Computed values

With DD-PBE0 on HSE06 geometries, we obtain for Mg at a substitutional site neighboring O at a substitutional site in diamond (carbon) (charge 0, spin 1, about Cs symmetry, nucleus: C with 3 C at 1.49 to 1.50 Å and 1 Mg at 2.01 Å, 4.31 Å from the atom with the most spin) (remark: the ground state is unsure) a carbon-13 contact hyperfine coupling of 50.4 MHz, a ¹³C anisotropic hyperfine parameter b (A∥ = a + 2b) of 24.3 MHz and a ∫(ρ↑ − ρ↓) dV over the atom's Voronoi cell of 0.413 electrons.